First-principles data

formula	symmetry	method	energy relative to the P63mc (form 1) phase [meV atom⁻¹]
3C-silicon carbide	F4̄3m	Tersoff (force field)	0.00
15R-zinc sulphide	-	Stillinger-Weber (force field)	0.00